First-principles data

GGA-PBEsol run on zinc blende ZnO, (111) in-plane biaxial strain of +4.5%, no out-of-plane cell relaxation finished: energy relative to the unstrained structure = 44.44 meV/atom, average in-plane stress (σxx + σyy)/2 (tensile > 0) = 12.47 GPa
GGA-PBE run on 2H-Si0.5Ge0.5, under biaxial strain of +2.4% in the (0001) plane finished: energy relative to the unstrained structure = 14.19 meV/atom, average in-plane stress (σxx + σyy)/2 (tensile > 0) = 4.037 GPa
BKS (force field) run on α-quartz SiO2 (space group P3121, #152), +1.2% axial strain in the [0001] direction finished: energy relative to the unstrained structure = 0.578 meV/atom, stress along the uniaxial loading direction (positive for tension) = 1.206 GPa
WC run on half-Heusler TiCoSb (space group F-43m), +2.4% biaxial strain in the (001) plane, other dimensions held finished: energy relative to the unstrained structure = 21.95 meV/atom, average in-plane stress (σxx + σyy)/2 (tensile > 0) = 8.273 GPa
LDA run on hexagonal BN (space group P-6m2, #187), (0001) in-plane biaxial strain of +3%, no out-of-plane cell relaxation finished: energy relative to the unstrained structure = 50.80 meV/atom, average in-plane stress (σxx + σyy)/2 (tensile > 0) = 30.20 GPa
PET-OMat-S (machine-learned potential) run on zinc-blende AlP (space group F-43m), +1.6% uniaxial strain along [001] finished: energy relative to the unstrained structure = 1.543 meV/atom, stress along the uniaxial loading direction (positive for tension) = 1.467 GPa
WC run on trigonal MgGeN2 (space group P3m1, #156), under biaxial strain of -0.8% in the (0001) plane finished: energy relative to the unstrained structure = 1.823 meV/atom, average in-plane stress (σxx + σyy)/2 (tensile > 0) = -2.642 GPa
GFN1-xTB (tight binding) run on cubic ordered Sn0.5Ge0.5 (space group F-43m, #216), (001) in-plane biaxial strain of +1.6%, no out-of-plane cell relaxation finished: energy relative to the unstrained structure = 6.231 meV/atom, average in-plane stress (σxx + σyy)/2 (tensile > 0) = 2.092 GPa
AM05 run on hexagonal ordered Si0.5Sn0.5 (space group P63mc, #186), under biaxial strain of +0.75% in the (0001) plane finished: energy relative to the unstrained structure = 1.075 meV/atom, average in-plane stress (σxx + σyy)/2 (tensile > 0) = 0.973 GPa
Stillinger-Weber (force field) run on tetragonal ordered ZnSe0.5Te0.5 (space group P-4m2, #115), +1% axial strain in the [001] direction finished: energy relative to the unstrained structure = 0.506 meV/atom, stress along the uniaxial loading direction (positive for tension) = 0.633 GPa
PET-OMAD-S+D3(BJ) (machine-learned potential) run on rhombohedral BaTiO3 (space group R3m, #160), under biaxial strain of +1.5% in the (0001) plane finished: energy relative to the unstrained structure = 5.724 meV/atom, average in-plane stress (σxx + σyy)/2 (tensile > 0) = 4.749 GPa
GGA-PBE run on hexagonal diamond Si (space group P63/mmc), +1.6% uniaxial strain along [11-20] finished: energy relative to the unstrained structure = 2.616 meV/atom, stress along the uniaxial loading direction (positive for tension) = 2.548 GPa